| crystal | symmetry | system | theory | remark | isotropic ²⁷Al hyperfine coupling a [MHz] | axial ²⁷Al hyperfine coupling b (A∥ = a + 2b) [MHz] |
|---|---|---|---|---|---|---|
| α-Al2O3 | R-3c | C on O's site next to a vacancy of O, charge -1, spin 1/2, about C1 symmetry, nucleus: Al with 4 O at 1.82 to 2.04 Å and 1 C at 1.88 Å, 3.63 Å from the atom with the most spin | r2SCAN on HSE06 geometries | the isotropic part lacks core polarization | -22.5 | 4.09 |
| wurtzite AlN | P63mc | O on N's site next to interstitial H, charge +1, spin 1/2, about Cs symmetry, nucleus: Al with 4 N at 1.88 to 1.90 Å, 3.96 Å from the atom with the most spin, mean of 2 alike | DD-PBE0 on HSE06 geometries | this charge is never the stable one; the isotropic part lacks core polarization | 27.4 | 3.19 |